DFT results

Q: What does r²SCAN give for cubic Np3Se4 (I-43d, cubic)?
A: The unscreened free-carrier plasma energy ħω_p is 1.08 eV, the ħω of the lowest plasmon is 16.48 eV, the solar-weighted absorptance of an optically thick sample is 70 %, the T_lum (film thickness 10 nm) is 57 % and the mean imaginary part of the interband dielectric function from 800 to 2500 nm is 7.9.

Task: estimate the r²SCAN+rVV10 result for monoclinic SnTaS4 (C2/m, monoclinic).
Answer: unscreened free-carrier plasma energy ħω_p 3.03 eV, minimum unscreened ħω_p over polarizations 0.96 eV, ħω of the lowest plasmon 19.61 eV, solar-weighted absorptance of an optically thick sample 64 %, T_lum (film thickness 10 nm) 51 % and width of the photon-energy range with hyperbolic dispersion 0.45 eV

Q: What does r²SCAN give for monoclinic MgGa2Al2 (C2/c, monoclinic)?
A: The unscreened free-carrier plasma energy ħω_p is 7.96 eV, the minimum unscreened ħω_p over polarizations is 7.23 eV, the ħω of the lowest plasmon is 14.13 eV, the localised surface plasmon Q factor (−ε1/ε2) for 633 nm light is 1.9, the solar-weighted absorptance of an optically thick sample is 12 % and the T_lum (film thickness 10 nm) is 9 %.

Task: estimate the r²SCAN result for tetragonal Ti5Fe4Cu (P4/mmm, tetragonal).
Answer: unscreened free-carrier plasma energy ħω_p 3.70 eV, minimum unscreened ħω_p over polarizations 3.01 eV, ħω of the lowest plasmon 16.12 eV, solar-weighted absorptance of an optically thick sample 44 %, T_lum (film thickness 10 nm) 20 % and width of the photon-energy range with hyperbolic dispersion 0.00 eV

Q: What does r²SCAN give for Sc2Pt9Ge (P4/mmm)?
A: The unscreened free-carrier plasma energy ħω_p is 3.60 eV, the minimum unscreened ħω_p over polarizations is 3.48 eV, the ħω of the lowest plasmon is 12.70 eV, the solar-weighted absorptance of an optically thick sample is 43 %, the T_lum (film thickness 10 nm) is 13 % and the width of the photon-energy range with hyperbolic dispersion is 0.00 eV.

Task: estimate the r²SCAN result for monoclinic Y2Ga2Al3 (C2/m, monoclinic).
Answer: unscreened free-carrier plasma energy ħω_p 3.71 eV, minimum unscreened ħω_p over polarizations 3.01 eV, ħω of the lowest plasmon 14.42 eV, solar-weighted absorptance of an optically thick sample 40 %, T_lum (film thickness 10 nm) 18 % and width of the photon-energy range with hyperbolic dispersion 0.00 eV

Q: What does r²SCAN give for BaZn2 (C2/m)?
A: The unscreened free-carrier plasma energy ħω_p is 2.40 eV, the minimum unscreened ħω_p over polarizations is 1.52 eV, the ħω of the lowest plasmon is 9.36 eV, the localised surface plasmon Q factor (−ε1/ε2) for 633 nm light is 0.22, the solar-weighted absorptance of an optically thick sample is 41 % and the T_lum (film thickness 10 nm) is 32 %.

Q: What does r²SCAN give for SrCaZn10 (Pmmm)?
A: The unscreened free-carrier plasma energy ħω_p is 5.82 eV, the minimum unscreened ħω_p over polarizations is 5.25 eV, the ħω of the lowest plasmon is 11.55 eV, the localised surface plasmon Q factor (−ε1/ε2) for 633 nm light is 0.20, the solar-weighted absorptance of an optically thick sample is 32 % and the T_lum (film thickness 10 nm) is 17 %.